{"compound": "TiSi2C2Sn", "space_group": "P3m1, #156", "system": "pressurized to 8 GPa", "method": "PBE", "electronic density of states near the Fermi level (within about 0.2 eV) [states/eV per atom]": 0.416, "maximum spin magnetic moment on a single atom [μB]": 0.123}
{"compound": "TlNiSb2", "space_group": "P-4m2", "system": "on the lattice of TlAlSb2", "method": "PBE", "electronic density of states near the Fermi level (within about 0.2 eV) [states/eV per atom]": 0.520, "mean magnitude of the group velocity on the Fermi surface [10⁵ m/s]": 4.207}